Crystal	System	Theory	Remark	ε(+3/+2) − E_VBM, a-In₂O₃ [eV]
O vacancy with 2 of its neighboring O swapped for 2 N, near the a-HfO₂/a-In₂O₃ interface	distance from interface 1 into the amorphous In₂O₃: 0.6 Å	r2SCAN	one site in one model; one charge is only metastable; the glass itself may hold the carrier; the defect moves or rebonds away from this site; includes a wider rearrangement of the stack; an unsure charge correction; the same calculation in HSE06 missed its lab check	1.60